DFT results

Formula & Space group & Functional & Computed smallest direct band-gap energy E$_g$,dir [eV] & Computed band gap including spin-orbit coupling [eV] & Computed minimum direct band gap with spin-orbit coupling [eV] & measured \\
\hline
Zn2Sn3O8 & C2/m & hybrid DFT (HSE06) & 3.25 & 3.13 & 3.25 & - \\
CuAu-I ordered InGaAs2 & P-4m2 & hybrid DFT (HSE06) & 0.71 & 0.58 & 0.58 & Ga0.5In0.5As (alloy): band gap = 0.8 eV (polycrystal, 100 K, direct, n = 5e16 to 2.5e18 cm-3, photoconductivity); Ga0.5In0.5As (alloy, F-43m): band gap = 0.81 eV \\